Simulation summary

tetragonal Ba$_2$TaZrO$_6$ (#123) | r2SCAN | electronic density of states near the Fermi level (within about 0.2 eV): 0.195 states/eV per atom
hexagonal AuPd$_4$In$_3$ (#187), at a pressure of 5 GPa | PBEsol | average volume per atom: 17.3 Å^3/atom
rhombohedral Nb$_2$Si$_4$C$_5$ (#166) | rVV10 | calculated density: 4.655 g cm⁻³ | mean nearest-neighbor separation: 1.975 Å | lattice parameter along the a axis: 3.106 Å | lattice parameter c: 45.88 Å | average Nb-site bond length (3 nearest neighbors): 2.155 Å
YB12 (Fm-3m) | PET-OMat-S (machine-learned potential) | enthalpy of formation: -0.23 eV/atom